Computed values

Compound; Symmetry; Theory; ρ_calc [g/cm3]; Signed distance to the hull of all other phases (positive above) [meV per atom]; Atomization energy per atom [eV atom⁻¹]
K3PdC2F; P4/mmm; r2SCAN+rVV10; 2.78; 57; 4.17